| crystal | system | method | remark | result |
|---|---|---|---|---|
| N on O's site in amorphous In-Zn oxide (In:Zn = 5:1) | at an O site originally bonded to Zn at 2.04 Å, In at 2.27 Å, In at 2.32 Å, In at 2.43 Å, In at 2.53 Å | DFT-r2SCAN | a learned potential made the glass; not checked against measurements, and a related check on crystals missed; one site in one model | ΔE$_{rxn}$ of O vacancy filling (½N$_2$ reference, charge +2 → -1, E$_F$ = E$_C$, negative when favored) 1.99 eV |
| one F atom replacing one O atom in amorphous Ga-Zn oxide (Ga:Zn atomic ratio 1:2) | O site originally coordinated by two Ga at 1.86 and 1.87 Å and one Zn at 2.00 Å | HSE06 (relaxed in HSE06) | a learned potential made the glass; not checked against measurements; one site in one model | ΔE$_{rxn}$ of O vacancy filling (½F$_2$ reference, charge 0 → +1, E$_F$ = E$_C$, negative when favored) -3.89 eV; ΔE$_{rxn}$ of O vacancy filling (½F$_2$ reference, charge +2 → +1, E$_F$ = E$_C$, negative when favored) -4.62 eV |
| substitutional F at the O site in amorphous InGaZnO$_4$ quenched at 270 K/ps | O site originally coordinated by three Zn at 1.89, 1.95 and 2.10 Å and one In at 2.17 Å | HISS | a learned potential made the glass; not checked against measurements; one site in one model | ΔE$_{rxn}$ of O vacancy filling (½F$_2$ reference, charge 0 → +1, E$_F$ = E$_C$, negative when favored) -3.85 eV; ΔE$_{rxn}$ of O vacancy filling (½F$_2$ reference, charge +2 → +1, E$_F$ = E$_C$, negative when favored) -4.94 eV |
| substitutional chlorine impurity (Cl_O) in amorphous In-Ga-Zn-O of composition In:Ga:Zn = 1:4:1 | O site originally coordinated by two Ga at 1.83 and 1.87 Å and one In at 2.25 Å | HSE06 (relaxed in HSE06) | a learned potential made the glass; not checked against measurements; one site in one model | ΔE$_{rxn}$ of O vacancy filling (½Cl$_2$ reference, charge 0 → +1, E$_F$ = E$_C$, negative when favored) -1.89 eV; ΔE$_{rxn}$ of O vacancy filling (½Cl$_2$ reference, charge +2 → +1, E$_F$ = E$_C$, negative when favored) -2.81 eV |
| substitutional nitrogen impurity (N_O) in amorphous In-Ga-Zn-O of composition In:Ga:Zn = 1:1:4 | threefold O site in the pristine host, with Ga at 1.82 Å and Zn at 1.90 and 1.94 Å | DFT-HSE06 | a learned potential made the glass; not checked against measurements, and a related check on crystals missed; one site in one model | ΔE$_{rxn}$ of O vacancy filling (½N$_2$ reference, charge 0 → -1, E$_F$ = E$_C$, negative when favored) 0.37 eV; ΔE$_{rxn}$ of O vacancy filling (½N$_2$ reference, charge +2 → -1, E$_F$ = E$_C$, negative when favored) -0.27 eV |
| N on O's site in amorphous In-Ga-Zn oxide (In:Ga:Zn = 2:1:1) | at an O site originally bonded to Ga at 1.86 Å, Ga at 1.88 Å, Zn at 2.10 Å, In at 2.14 Å | HSE06 (relaxed in HSE06) | a learned potential made the glass; not checked against measurements, and a related check on crystals missed; one site in one model | ΔE$_{rxn}$ of O vacancy filling (½N$_2$ reference, charge 0 → -1, E$_F$ = E$_C$, negative when favored) -0.52 eV; ΔE$_{rxn}$ of O vacancy filling (½N$_2$ reference, charge +2 → -1, E$_F$ = E$_C$, negative when favored) -0.77 eV |
| substitutional chlorine impurity (Cl_O) in amorphous In-Ga-Zn-O of composition In:Ga:Zn = 1:1:2 | O site coordinated by two Zn (1.98, 2.13 Å) and two In (2.11, 2.21 Å) in the pristine host | DD-PBE0 | a learned potential made the glass; not checked against measurements; one site in one model | ΔE$_{rxn}$ of O vacancy filling (½Cl$_2$ reference, charge 0 → +1, E$_F$ = E$_C$, negative when favored) -1.31 eV; ΔE$_{rxn}$ of O vacancy filling (½Cl$_2$ reference, charge +2 → +1, E$_F$ = E$_C$, negative when favored) -2.89 eV |
| one Cl atom replacing one O atom in amorphous Ga-Zn oxide (Ga:Zn atomic ratio 2:1) | in place of an O atom that had three Ga nearest neighbors at 1.84, 1.86 and 1.87 Å | DD-PBE0 | a learned potential made the glass; not checked against measurements; one site in one model | ΔE$_{rxn}$ of O vacancy filling (½Cl$_2$ reference, charge 0 → +1, E$_F$ = E$_C$, negative when favored) -0.23 eV; ΔE$_{rxn}$ of O vacancy filling (½Cl$_2$ reference, charge +2 → +1, E$_F$ = E$_C$, negative when favored) -3.08 eV |
| substitutional nitrogen impurity (N_O) in amorphous In-Ga-Zn-O of composition In:Ga:Zn = 5:1:3 | on O site, pre-defect bond distances 2.10 Å to Zn and 2.10/2.12/2.33 Å to In | DD-PBE0 | a learned potential made the glass; not checked against measurements, and a related check on crystals missed; one site in one model | ΔE$_{rxn}$ of O vacancy filling (½N$_2$ reference, charge 0 → -1, E$_F$ = E$_C$, negative when favored) 0.51 eV; ΔE$_{rxn}$ of O vacancy filling (½N$_2$ reference, charge +2 → -1, E$_F$ = E$_C$, negative when favored) 0.29 eV |
| F on O's site in amorphous In-Ga-Zn oxide (In:Ga:Zn = 1:2:1) | mean over sites | DFT-r2SCAN | a learned potential made the glass; not checked against measurements; the sites that gave a value needn't be typical | ΔE$_{rxn}$ of O vacancy filling (½F$_2$ reference, charge 0 → +1, E$_F$ = E$_C$, negative when favored) -4.72 eV; ΔE$_{rxn}$ of O vacancy filling (½F$_2$ reference, charge +2 → +1, E$_F$ = E$_C$, negative when favored) -4.64 eV |
| substitutional chlorine impurity (Cl_O) in amorphous In-Ga-Zn-O of composition In:Ga:Zn = 1:3:2 | where the removed O had bonds to Ga (1.85 Å), In (2.06 and 2.12 Å) and Zn (2.47 Å) | HISS | a learned potential made the glass; not checked against measurements; one site in one model | ΔE$_{rxn}$ of O vacancy filling (½Cl$_2$ reference, charge 0 → +1, E$_F$ = E$_C$, negative when favored) -0.57 eV; ΔE$_{rxn}$ of O vacancy filling (½Cl$_2$ reference, charge +2 → +1, E$_F$ = E$_C$, negative when favored) -2.59 eV |
| F on O's site in amorphous Ga2O3 | at an O site originally bonded to Ga at 1.86 Å, Ga at 1.89 Å, Ga at 1.96 Å | DD-PBE0 | a learned potential made the glass; not checked against measurements; one site in one model | ΔE$_{rxn}$ of O vacancy filling (½F$_2$ reference, charge 0 → +1, E$_F$ = E$_C$, negative when favored) -3.40 eV; ΔE$_{rxn}$ of O vacancy filling (½F$_2$ reference, charge +2 → +1, E$_F$ = E$_C$, negative when favored) -5.69 eV |
| one N atom replacing one O atom in amorphous Ga-Zn oxide (Ga:Zn atomic ratio 1:1) | O site originally coordinated by two Ga at 1.84 and 1.86 Å and one Zn at 1.94 Å | HSE06 (relaxed in HSE06) | a learned potential made the glass; not checked against measurements, and a related check on crystals missed; one site in one model | ΔE$_{rxn}$ of O vacancy filling (½N$_2$ reference, charge 0 → -1, E$_F$ = E$_C$, negative when favored) 0.30 eV; ΔE$_{rxn}$ of O vacancy filling (½N$_2$ reference, charge +2 → -1, E$_F$ = E$_C$, negative when favored) -0.89 eV |
| N on O's site in amorphous In-Ga-Zn oxide (In:Ga:Zn = 10:1:1) | at an O site originally bonded to Ga at 1.86 Å, In at 2.18 Å, In at 2.24 Å, In at 2.28 Å | HISS | a learned potential made the glass; not checked against measurements, and a related check on crystals missed; one site in one model | ΔE$_{rxn}$ of O vacancy filling (½N$_2$ reference, charge 0 → -1, E$_F$ = E$_C$, negative when favored) -0.68 eV; ΔE$_{rxn}$ of O vacancy filling (½N$_2$ reference, charge +2 → -1, E$_F$ = E$_C$, negative when favored) -0.88 eV |
| Cl on O's site in amorphous In-Ga-Zn oxide (In:Ga:Zn = 3:1:1) | at an O site originally bonded to Ga at 1.85 Å, Ga at 1.95 Å, In at 2.16 Å | DFT-HSE06 | a learned potential made the glass; not checked against measurements; one site in one model | ΔE$_{rxn}$ of O vacancy filling (½Cl$_2$ reference, charge 0 → +1, E$_F$ = E$_C$, negative when favored) -2.82 eV; ΔE$_{rxn}$ of O vacancy filling (½Cl$_2$ reference, charge +2 → +1, E$_F$ = E$_C$, negative when favored) -0.42 eV |
| one F atom replacing one O atom in amorphous In-Ga oxide (In:Ga atomic ratio 1:2) | O site originally coordinated by two Ga at 1.81 and 1.86 Å and one In at 2.06 Å | DFT-r2SCAN | a learned potential made the glass; not checked against measurements; one site in one model | ΔE$_{rxn}$ of O vacancy filling (½F$_2$ reference, charge 0 → +1, E$_F$ = E$_C$, negative when favored) -4.13 eV; ΔE$_{rxn}$ of O vacancy filling (½F$_2$ reference, charge +2 → +1, E$_F$ = E$_C$, negative when favored) -4.71 eV |